DFT results

1. La2CoIn (Cmcm): PET-OMat-S (machine-learned potential) G_H 15.90 GPa, Young's modulus (Voigt–Reuss–Hill average) 42.26 GPa, Hill-averaged Poisson ratio 0.329, polycrystalline longitudinal elastic wave velocity v_l 3.026 km/s, speed of sound (shear waves, polycrystal) 1.528 km/s, Debye temperature from elastic wave velocities 168.9 K
2. MoNiB2 (Pnma): MACE-MPA-0 (machine-learned potential) G_H 117.0 GPa, Young's modulus (Voigt–Reuss–Hill average) 305.2 GPa, Hill-averaged Poisson ratio 0.304, polycrystalline longitudinal elastic wave velocity v_l 7.208 km/s, speed of sound (shear waves, polycrystal) 3.825 km/s, Debye temperature from elastic wave velocities 608.5 K